DFT results

monoclinic Nb4Au(100) surface [C2/m], slab thickness = 20.2 Å | HSE06 | work function 3.45 eV
cubic Co2FeAl [Fm-3m], Ge substituting for Fe (Ge(Fe)), sublattice concentration 1/8 | r2SCAN | substitution energy 0.55 eV
Mg6Ir [Cmcm], neutral C interstitial, 42-atom cell, Ir-rich | r²SCAN+D3(BJ)+SOC (remark: doubtful: it includes the strain energy of another functional's geometry) | defect formation energy 1.10 eV
orthorhombic MgHfN2 [Fdd2] | SevenNet-0+D3(BJ) (machine-learned potential) | volume 14.0 Å³ per atom